DFT results

* monoclinic In2Co2YLa3 [Cm]: vdW-DF2 density of states within about 0.4 eV of the Fermi energy 0.757 states/eV per atom
* cubic SnAg7 [Fm-3m], C_i⁰, cell size N_atoms = 32: MS-PBEl density of states within about 0.4 eV of the Fermi energy 0.267 states/eV per atom
* tetragonal Cu4Ag5 [I4/mmm], Ni_Cu (8-fold site), 12.5% Ni doping: PBEsol density of states within about 0.4 eV of the Fermi energy 0.334 states/eV per atom
* tetragonal AlNi4Fe3 [I4/mmm]: HISS density of states within about 0.4 eV of the Fermi energy 0.325 states/eV per atom, electron spin polarization in an energy window around EF -33.45 %, maximum local spin moment 3.272 μ_B
* hexagonal Sc8B15C [P-6m2]: HSE06 density of states within about 0.4 eV of the Fermi energy 0.224 states/eV per atom
* trigonal Mo3ZrS6Te2 [P3m1], V_Mo⁰ (site 3 of 3), cell size N_atoms = 36: MS-PBEl density of states within about 0.4 eV of the Fermi energy 0.359 states/eV per atom
* MnNi14As [P4/mmm], neutral Ni vacancy (site 3 of 5), 32-atom cell: PBEsol density of states within about 0.4 eV of the Fermi energy 1.380 states/eV per atom, electron spin polarization in an energy window around EF -37.45 %, total magnetic moment per cell 18.92 μ_B, maximum local spin moment 3.097 μ_B
* tetragonal MnCuTe2 [P-4m2]: PBEsol density of states within about 0.4 eV of the Fermi energy 0.413 states/eV per atom, electron spin polarization in an energy window around EF 75.63 %, maximum local spin moment 3.907 μ_B
* trigonal Mo2TiWS8 [P3m1], Nb_Mo (site 1 of 2), substitution level 1/6: rVV10 density of states within about 0.4 eV of the Fermi energy 0.253 states/eV per atom
* tetragonal Ru2YGeP [I4mm]: r2SCAN density of states within about 0.4 eV of the Fermi energy 0.352 states/eV per atom
* tetragonal Ni3Ca2As4 [P4mm]: r2SCAN density of states within about 0.4 eV of the Fermi energy 0.521 states/eV per atom
* monoclinic Au6La5Ca [C2/m], V_Au⁰ (next to 6 Au, 2 Ca and 6 La), cell size N_atoms = 24: r2SCAN density of states within about 0.4 eV of the Fermi energy 0.828 states/eV per atom
* Mg2ScCu [P4mm], neutral Cu-on-Mg antisite (12-fold site), 32-atom cell: OFR2 density of states within about 0.4 eV of the Fermi energy 0.596 states/eV per atom
* hexagonal Hf4SiN3 [P6_3/mmc]: SCAN density of states within about 0.4 eV of the Fermi energy 0.362 states/eV per atom
* tetragonal Ni4MgP2 [P4_2/mnm], Al_Mg, substitution level 1/4: r2SCAN density of states within about 0.4 eV of the Fermi energy 0.505 states/eV per atom
* TiV2MoN4 [P3m1]: TASK density of states within about 0.4 eV of the Fermi energy 0.391 states/eV per atom
* hexagonal Ti2Hf3Ge3 [P6_3/mcm], Ga_Ge, substitution level 1/12: HSEsol density of states within about 0.4 eV of the Fermi energy 0.384 states/eV per atom
* cubic ZnPtIrMg [F-43m]: r2SCAN density of states within about 0.4 eV of the Fermi energy 0.276 states/eV per atom
* Sn8Ge7Si [P1], Pb substituting for Sn (site 3 of 8), 1 in 16: PBEsol density of states within about 0.4 eV of the Fermi energy 0.145 states/eV per atom
* MnFe3Ni3 [R3m], Pt substituting for Ni (site 1 of 3), 16.7% Pt: r2SCAN+rVV10 density of states within about 0.4 eV of the Fermi energy 0.860 states/eV per atom, electron spin polarization in an energy window around EF -62.32 %, total magnetic moment per cell 28.2 μ_B, maximum local spin moment 3.447 μ_B
* orthorhombic Cu2MgO3 [Pmmn], Bi_Mg, substitution level 1/8: r2SCAN+D3(BJ)-ATM density of states within about 0.4 eV of the Fermi energy 0.365 states/eV per atom
* orthorhombic Ag3Pt13 [Amm2], V_Pt⁰ (site 6 of 7), cell size N_atoms = 32: HSEsol density of states within about 0.4 eV of the Fermi energy 0.843 states/eV per atom
* Hf6RuAl2 [P-62m]: HSE06 density of states within about 0.4 eV of the Fermi energy 0.717 states/eV per atom
* rhombohedral Cu3Rh3S8 [R-3m], V_S⁰ (next to 2 Cu and 2 Rh), cell size N_atoms = 28: HSE06 density of states within about 0.4 eV of the Fermi energy 0.363 states/eV per atom